Calculated properties

Calculations on CaCuO2 in Cmcm with HSE06 (remark: without spin-orbit coupling) yield a density-of-states mass of the holes in HSE06 of 3.08 mₑ, a complexity factor of the holes in HSE06 of 5.1, a hole mass in HSE06, in the lightest direction of 0.44 mₑ, a hole mass in HSE06, in the heaviest direction of 42.31 mₑ, a least vertical distance from the holes' band to the next, near its edge, in HSE06 of 0.03 eV and an assured complexity factor of the holes in HSE06 of 5.1.
Calculations on Cr2SiO5 in I4_1/amd (temperature: 600, mass of: Cr, mass: 27.0) with Boltzmann equation in the hybrid HSE06, with Cr's mass set to 27 yield a mean width of the phonons, as a share of their frequency, at 600 K by the Boltzmann equation in HSE06, with one element's mass changed of 1.84 %, a share of the lattice thermal conductivity that is tunnelling between modes at 600 K by the Boltzmann equation in HSE06, with one element's mass changed of 7.42 %, a share of the heat-carrying phonons' scattering that is by four-phonon collisions at 600 K by the Boltzmann equation in HSE06, with one element's mass changed of 9.9 % and a free path beyond which half of the heat is carried at 600 K by the Boltzmann equation in HSE06, with one element's mass changed of 21.4 nm.
Calculations on CsLu(O2)2 in I41/a with r²SCANh, of the electrons alone, at long wavelengths yield a birefringence of 0.016 and a refractive index of 1.647.
With r²SCAN, we obtain for CaMg3O4 in Pm-3m a shear modulus of 111 GPa and a Young's modulus of 267 GPa.
With HSE06, we obtain for Mn3NbO8 in C2/m a theoretical band gap of 1.39 eV.
Calculations on BeTiBO4 in Aea2 with r²SCAN+U yield a net magnetic moment of 0.00 μB/atom.
Calculations on GdFe3O6 in Pnma with r²SCAN yield a theoretical band gap of 0.95 eV.
Calculations on Re3CoIr in Cmcm with r²SCAN yield a net magnetic moment of 0.00 μB/atom.
Calculations on PbCoSiO4 in P63 (temperature: 300) with r²SCAN+U yield a share of the heat-carrying phonons' scattering that is by four-phonon collisions at 300 K by the Boltzmann equation in r2SCAN+U of 18.1 % and a free path beyond which half of the heat is carried at 300 K by the Boltzmann equation in r2SCAN+U of 18.1 nm.
Calculations on K2Ba4Sn7Sb2O24 in C2/m with r²SCAN yield a density of 5.51 g/cm³ and a cohesive energy of 4.82 eV/atom.
With PBEsol, we obtain for the (001) surface of ScHfB4 in C2/m a surface energy of 2.85 J/m2.
With Boltzmann equation in r²SCAN, with Co's mass set to 27, we obtain for Cu2CoAlO4 in P-3m1 (temperature: 300, mass of: Co, mass: 27.0) a share of the lattice thermal conductivity that is tunnelling between modes at 300 K by the Boltzmann equation in r2SCAN, with one element's mass changed of 0.27 %, a share of the heat-carrying phonons' scattering that is by four-phonon collisions at 300 K by the Boltzmann equation in r2SCAN, with one element's mass changed of 7.9 %, a free path beyond which half of the heat is carried at 300 K by the Boltzmann equation in r2SCAN, with one element's mass changed of 86.5 nm, a lattice thermal conductivity along a at 300 K by the Boltzmann equation in r2SCAN, with one element's mass changed of 72.51 W/(m K), a lattice thermal conductivity along b at 300 K by the Boltzmann equation in r2SCAN, with one element's mass changed of 72.51 W/(m K) and a lattice thermal conductivity along c at 300 K by the Boltzmann equation in r2SCAN, with one element's mass changed of 85.15 W/(m K).
With r²SCAN, we obtain for Tm15H4O15F11 in P3m1 a volume of 12.2 Å³/atom.
Calculations on hafnium carbodiimide in C2/c with r²SCAN+rVV10 yield a net magnetic moment of 0.00 μB/atom.
Calculations on CdAlSbTe in R3m with r²SCAN+rVV10 yield a formation energy of -0.36 eV/atom.
Calculations on Zr2Nb2Zn in P4/mmm with r²SCAN with the coupling to phonons yield a Sommerfeld coefficient γ in r2SCAN, with any correction for spin-orbit coupling of 18.59 mJ/(mol K²).